Computed values

| Formula | Space group | System | Method | Remark | Magnetic moment [μB/atom] |
|---|---|---|---|---|---|
| Fe<sub>3</sub>Ni | P2/m, No. 10 | - | GGA-PBEsol | - | 2.04 |
| CoCu<sub>3</sub>Al<sub>4</sub> | P4/mmm, No. 123 | - | rMS-RPBEl | - | 0.08 |
| Mn<sub>3</sub>As | P6<sub>3</sub>22, No. 182 | - | r²SCAN | not the ground state | 3.07 |
| WFe<sub>2</sub>Ni | P4/mmm, No. 123 | (001) plane strained biaxially by -0.8% | DFT-LDA | - | 0.00 |
| Co4CuSn5 | P4/mmm | - | optB86b-vdW | - | 0.22 |
| MnNi<sub>2</sub> | C2/m, No. 12 | [010] axis strained by +2.25%, remaining dimensions unchanged | GGA-PBEsol | - | 0.00 |
| Mo<sub>2</sub>CrNiN | P4/mmm, No. 123 | lattice fixed to that of Mo<sub>2</sub>CrPtN | TPSS | - | 0.25 |
| Ni<sub>3</sub>Pt<sub>4</sub>Cu | P4/mmm, No. 123 | - | r²SCAN | - | 0.52 |
| neptunium diselenide | P4/nmm, No. 129 | - | DFT-LDA | - | 1.27 |
| CaCoS<sub>2</sub>O<sub>8</sub> | C2/m, No. 12 | [100] axis strained uniaxially by +0.5% | BEEF-vdW | - | 0.25 |
| chromium(VI) oxide | Pm-3m, No. 221 | - | GGA-PBEsol | not the ground state; doubtful | 0.77 |
| MnCu<sub>4</sub>In | F-43m, No. 216 | noncollinear tetrahedral spin configuration | DFT-LDA | - | 0.00 |
| Cr2As | Fm-3m | - | HSE | not the ground state | 3.00 |
| HfZrVTe<sub>6</sub> | Cm, No. 8 | alternating spin-up and spin-down (010) planes | r2SCAN+D3(BJ) | - | 0.00 |
| CoPd7Si2 | I4/mmm | - | DFT-LDA | - | 0.25 |
| Fe<sub>3</sub>Co<sub>2</sub>Ga<sub>3</sub> | R3m, No. 160 | at 3 gigapascals | GGA-PBEsol | - | 0.62 |
| Ba2CuB2O6 | R-3m | - | PBEsol+SOC | - | 0.09 |
| Cr<sub>3</sub>Fe<sub>3</sub>Ge<sub>2</sub> | R32, No. 155 | - | GGA-PBEsol | - | 0.37 |
| Pd<sub>2</sub>NiIn | P4/mmm, No. 123 | lattice fixed to that of Pd<sub>2</sub>AuIn | r2SCAN+SOC | - | 0.19 |
| Co<sub>2</sub>NiPd | P2<sub>1</sub>/m, No. 11 | lattice fixed to that of Co<sub>2</sub>NiCu | r²SCAN | - | 1.15 |
| Cr<sub>4</sub>WC<sub>4</sub>N | R-3m, No. 166 | - | TM | - | 0.80 |
| TlAgMnSnI6 | R3 | - | WC | - | 0.50 |
| TiAg<sub>2</sub>Al | P4/mmm, No. 123 | - | r2SCAN+SOC | - | 0.30 |
| HfTa<sub>2</sub>TiO<sub>8</sub> | P2/m, No. 10 | - | WC | - | 0.11 |